Calculated properties

- surface of dried amorphous SiO2, with exposed Si atoms under strain and 1.4 free OH per square nanometre, C atom (in CH3O; bonded to 3 H and O) of reacted Hf(OMe)4 (split into C3H9HfO3 (on O and Si) and CH3O (on Si)), surface coverage 0.69 nm⁻²: PBEsol ΔSCF on r2SCAN+rVV10 geometries (remark: its lab check passed, but had no case like this; one small patch, and a learned potential made the glass; the surface is metastable, as it has a lower form; other products may be lower) C 1s XPS binding energy referred to the vacuum level of the surface before adsorption and calibrated to a single measured peak 291.82 eV
- a-Al2O3 with a surface OH coverage of 7.2 per nm², CF3COOH adsorbed, 1.11 nm² supercell: rev-vdW-DF2//r2SCAN+rVV10 (remark: not checked against measurements; one patch of a glass that a learned potential made; the slab has a lower form) molecular adsorption energy, E(surface + molecule) − E(surface) − E(molecule) -1.24 eV